First-principles data

InMe3 adsorbed on AlN(0001), with three F for every four top Al atoms, coverage 1.00 per nm², intact
functional: r2SCAN+rVV10
remark: partly dissociated, with a bond stretched by over 18%; the slab has an unscreened polarization field; at best metastable, as a reacted form is lower in r2SCAN+rVV10; a bond of the surface opens
shortest interfacial In-F bond, adsorbate In to substrate F: 2.20 Å
shortest interfacial C-Al bond, adsorbate C to substrate Al: 2.00 Å
largest change in In-C bond length on adsorption: 0.517 Å
largest change in C-H bond length on adsorption: 0.013 Å